Computed values

monoclinic HfO2 in P21/c, Sr on Hf's site next to Sr on Hf's site / r²SCAN (remark: the host may rearrange around Sr_Hf–Sr_Hf(-2); the host may rearrange around Sr_Hf(0)) / E_b ((Sr_Hf–Sr_Hf)^{-2} formed from Sr_Hf^{-2} + Sr_Hf^{0}, positive if bound): 1.21 eV